Calculated properties

crystal & space group & system & functional & remark & result \\
\hline
monoclinic hafnium oxide & P2_1/c, no. 14 & C interstitial & DD-RSH-CAM & a lower state may be missing; a charge may not be stable; this method missed its lab check & trap level Et − Ev (1+/2+) 4.36 eV; trap depth Ec − Et (1+/2+) 2.42 eV; trap level Et − Ev (0/1+) 4.49 eV; donor ionization energy (0/1+) 2.30 eV \\
one excess Ga atom in amorphous carbon hydrogenated to 36 at.% H & - & ensemble mean over amorphous models, lowest-energy site in each & HSE06 on r2SCAN geometries & not checked against measurements; the glass is a bond-switching model; charge or spin leaves the guest in some cells & trap level Et − Ev (0/1+) 0.92 eV \\
zirconia & P4_2/nmc, no. 137 & Ag dopant on a Zr site & DD-RSH-CAM & less sure for a partly filled d or f shell; a charge may not be stable & acceptor ionization energy (1-/0) 1.85 eV; trap depth Ec − Et (1-/0) 4.81 eV; trap level Et − Ev (2-/1-) 2.03 eV; trap depth Ec − Et (2-/1-) 4.63 eV \\
YAl3N4 & Cm & interstitial Co, an ordered alloy & G₀W₀@r2SCAN + r2SCAN relaxation energies & a lower state may be missing; less sure for a partly filled d or f shell; an unsure finite-size correction; a charge may not be stable; the host's gap may be too narrow; not converged with the cell's size; not checked against measurements & trap level Et − Ev (2+/3+) 1.17 eV \\
Si2ON2 & Cmc21 & B on N's site & G₀W₀@r2SCAN + r2SCAN relaxation energies & a charge may not be stable; an unsure finite-size correction; the carriers may be the host's own; the host's gap may be too narrow; not converged with the cell's size; not checked against measurements & trap level Et − Ev (3+/4+) 0.95 eV \\
zinc blende GeSi & F-43m, no. 216 & Au dopant on a Ge site & r2SCAN with HSE06 band edges & spin-orbit coupling matters here, and is left out; less sure for a partly filled d or f shell & acceptor ionization energy (1-/0) 0.57 eV; trap depth Ec − Et (1-/0) 0.53 eV \\
ZrSiO4 & I41/amd & interstitial K & DD-RSH-CAM & a lower state may be missing; the carriers may be the host's own; this method missed its lab check & trap level Et − Ev (0/1+) 6.31 eV; donor ionization energy (0/1+) 1.67 eV \\
carbon & Fd-3m, no. 227 & substitutional vanadium impurity, lowest-energy structure taken separately for each charge & DFT-r2SCAN & - & acceptor ionization energy (1-/0) 2.51 eV; pressure coefficient of the (0/-1) transition level relative to the valence band maximum 3 meV/GPa; d[EC − ε(0/-1)]/dP 2 meV/GPa \\
H interstitial within a freestanding 2H-WS2 monolayer & - & - & r2SCAN+rVV10 & depends on the cell's size; the same atoms are lower as another defect; such values missed their lab check & acceptor ionization energy (1-/0) 2.22 eV; trap depth Ec − Et (1-/0) -0.25 eV; position of the 0/-1 defect transition level relative to E_vac -3.73 eV \\
β-Ga2O3 & C2/m & Ag on Ga's site, on the Ga site with 6 O neighbours at a mean 2.00 Å, net spin 1 μB at charge -1 and 0 μB at charge -2 & DD-r2SCAN & - & trap level Et − Ev (2-/1-) 4.10 eV; trap depth Ec − Et (2-/1-) 1.44 eV \\
interstitial Ca in amorphous Si3N4 & - & ensemble mean over amorphous models, lowest-energy site in each & DD-PBE0 on r2SCAN geometries & not checked against measurements; a learned potential made the glass; the guest binds to a flaw of the glass in some cells; a charge between them is left out, as it didn't stay on the guest & trap level Et − Ev (0/2+) 2.35 eV \\
Cl on Sb's site in free-standing monolayer antimonene (buckled honeycomb) & - & - & DFT-HSE06 & the same atoms are lower as another defect; such values missed their lab check & trap level Et − Ev (0/1+) -0.31 eV; donor ionization energy (0/1+) 2.11 eV; position of the +1/0 defect transition level relative to E_vac -5.55 eV; acceptor ionization energy (1-/0) 1.55 eV; trap depth Ec − Et (1-/0) 0.25 eV; position of the 0/-1 defect transition level relative to E_vac -3.69 eV \\